Simulation summary

Q: What does PET-OMat-S (machine-learned potential) give for TaW2MoSi8 (space group Cmmm, orthorhombic) (remark: without LO-TO splitting)?
A: The top optical phonon is 417 cm⁻¹.

Task: estimate the PET-MAD-S 1.6 (machine-learned potential) result for Mg4GaSn (space group P4/mmm, tetragonal).
Answer: energy of formation -0.2 eV per atom

Task: estimate the AM05 result for Hg3S2Se (space group C2/c, monoclinic) (remark: doubtful: it includes the strain energy of another functional's geometry).
Answer: energy of formation -0.1 eV per atom

Task: estimate the PBEsol+D3 result for Cu2SnTe3 (space group Imm2, orthorhombic).
Answer: density of states within about 0.2 eV of the Fermi level 0.143 states/eV per atom

Task: estimate the HSE result for Ag3VTe4 (space group P-43m) (+2% biaxial strain in the (110) plane).
Answer: theoretical smallest direct gap 1.433 eV, energy relative to the unstrained cell 2.348 meV/atom and mean in-plane stress, positive in tension 0.548 GPa

Task: estimate the HSE result for ordered Mg0.25Zn0.75S0.5Te0.5 (space group Amm2, orthorhombic).
Answer: mean electron mass 0.18 electron masses

Q: What does GGA-PBEsol give for Ba2MgB2O6 (space group R-3m) (remark: without LO-TO splitting)?
A: The top optical phonon is 1217 cm⁻¹.

Q: What does PET-OMat-S (machine-learned potential) give for MgLaRu2Ge2 (space group P4mm, tetragonal)?
A: The shear modulus (Hill average) is 37.39 GPa, the Young's modulus (Hill average) is 97.96 GPa, the elastic constant C11 is 179.1 GPa, the elastic constant C12 is 60.12 GPa, the elastic constant C13 is 49.78 GPa and the elastic constant C33 is 115.8 GPa.